Simulation summary

At the r2SCAN+rVV10 level, an N atom (in C6H18AlN3; bonded to 2 C and Al; one of 2 alike) of reacted Al(NMe2)3 (inserted into a surface Ge-Si bond) on (2×1)-reconstructed Si0.5Ge0.5(100) with each dimer atom capped by a single H (coverage 0.82 per nm²) (remark: one random arrangement of the alloy; other products may be lower) shows a length of the N–C bond of 1.44 Å, a length of the N–Al bond of 1.81 Å and a height h above the top non-H atom of the adsorbate-free slab of 3.6 Å.
At the r2SCAN+rVV10 level, an N atom (in C9H17N2Zr; bonded to 2 C and Zr) of the adsorbed product of the step O-H* + ZrCp(NMe2)3 → O-Zr(C5H5)(NMe2)2* + HNMe2 on (001)-oriented monoclinic ZrO2 after surface hydroxylation (7.5 × 10¹⁴ OH/cm² in bridging sites) (coverage 0.93 per nm²) (remark: the product may have lower forms) shows a length of the N–C bond of 1.45 Å, a length of the N–Zr bond of 2.12 Å and a height h above the top non-H atom of the adsorbate-free slab of 2.0 Å.
At the r2SCAN+rVV10 level, an N atom (bonded to 2 C and Zr, and to Cu of the surface; one of 3 alike) of intact adsorbed ZrCp(NMe2)3 on clean Cu(111) surface (coverage 0.67 per nm²) shows a length of the N–C bond of 1.46 Å, a length of the N–Zr bond of 2.15 Å, a bond length between adsorbate N and surface Cu of 2.22 Å and a height h above the top non-H atom of the adsorbate-free slab of 2.5 Å.
At the r2SCAN+rVV10 level, an N atom (in C8H24HfN4; bonded to 2 C and Hf; one of 3 alike) of reacted Hf(NMe2)4 (turned into C8H24ClHfN4 (with Cl from the slab, on Ge)) on Ge(100)-(2×1), with one Cl on each dimer atom (coverage 0.78 per nm²) (remark: other products may be lower) shows a length of the N–C bond of 1.45 Å, a length of the N–Hf bond of 2.05 Å and a height h above the top non-H atom of the adsorbate-free slab of 2.8 Å.
At the r2SCAN+rVV10 level, an N atom (in C9H17N2Zr; bonded to 2 C and Zr) of the adsorbed product of the step O-H* + ZrCp(NMe2)3 → O-Zr(C5H5)(NMe2)2* + HNMe2 on hydroxylated (010) face of beta-Ga2O3 bearing 5.8 terminal and 5.8 bridging OH groups per square nanometer (coverage 0.73 per nm²) (remark: the product may have lower forms) shows a length of the N–C bond of 1.45 Å, a length of the N–Zr bond of 2.10 Å and a height h above the top non-H atom of the adsorbate-free slab of 2.1 Å.
At the r2SCAN+rVV10 level, an N atom (bonded to C and Ta) of intact adsorbed Ta(NtBu)(NEt2)3 on bare (0001) surface of α-Al2O3 (coverage 0.73 per nm²) (remark: partly dissociated, with a bond stretched by over 18%) shows a length of the N–C bond of 1.45 Å, a length of the N–Ta bond of 1.78 Å and a height h above the top non-H atom of the adsorbate-free slab of 3.2 Å.
According to r2SCAN+rVV10, an N atom (bonded to 2 C and Ti; one of 3 alike) of intact adsorbed Ti(NMe2)4 on F/Si(100)-(2×1) (1 ML, one F per dimer atom) (coverage 0.85 per nm²) (remark: partly dissociated, with a bond stretched by over 18%; at best metastable, as a reacted form is lower) has a length of the N–C bond of 1.45 Å, a length of the N–Ti bond of 1.91 Å and a height h above the top non-H atom of the adsorbate-free slab of 3.2 Å.
According to r2SCAN+rVV10, an N atom (bonded to 2 C, and to Cu of the surface) of intact adsorbed pyridine on bare, unpassivated (111) Cu2O (coverage 0.81 per nm²) (remark: another termination may be more stable; the surface is metastable, as it has a lower form; includes a rearrangement of the slab) has a length of the N–C bond of 1.35 Å, a bond length between adsorbate N and surface Cu of 1.88 Å and a height h above the top non-H atom of the adsorbate-free slab of 1.3 Å.
At the r2SCAN+rVV10 level, an N atom (in C12H31GaN3; bonded to 2 C and Ga; accepting an H bond from O) of reacted Ga(NEt2)3 (turned into C12H31GaN3 (with H from the slab, on O)) on (101) face of alpha-cristobalite SiO2 carrying 4.9 hydroxyls per square nanometre as single silanols (coverage 0.61 per nm²) (remark: other products may be lower) shows a length of the N–C bond of 1.47 Å, a length of the N–Ga bond of 1.91 Å, a H···acceptor distance of the hydrogen bond accepted from O of 1.64 Å and a height h above the top non-H atom of the adsorbate-free slab of 1.9 Å.